According to LAK on r2SCAN geometries, a Ga atom (bonded to 4 O at 1.82 to 1.88 Å) (the lower in coupling of 2 such) in low-density amorphous InGaZnO$_{4}$ (4.75 g/cm³) (non-defective cell, melt-quench realization 4) (remark: such values missed their lab check; a learned potential made the glass) has a C_Q (e²qQ/h) of ⁷¹Ga of 14.2 MHz.